Task: estimate the r2SCAN on r2SCAN+rVV10 geometries result for a surface W atom (bonded to 10 W, and to S of the adsorbate; 0.1 Å above the adsorbate-free surface's top heavy atom; one of 2 alike) beside intact adsorbed MeSH on clean W(110) (coverage 0.88 per nm²) (remark: at best metastable, as a reacted form is lower).
Answer: W Bader charge (ground state) 0.13 e and Bader charge on W in the core-hole state, including the charge of the hole -0.46 e